HSE06-D3(BJ)//r2SCAN+rVV10 with a ωB97M-V cluster correction run on H-terminated Si(111) (one H per surface Si atom), etch step (*Si)SiBr3 + H2O(g) → *SiH + SiBr3(OH)(g) (H2O breaking the last Si-Si back bond), simulation cell of 1.15 nm² (remark: not checked against measurements) finished: adsorption energy before reaction (negative if bound) = -0.18 eV, reaction energy (from the separated reactants to the separated products) = -0.42 eV, reaction energy (from the separated reactants to the adsorbed products, before desorption) = -0.85 eV, desorption energy of the gaseous product = 0.43 eV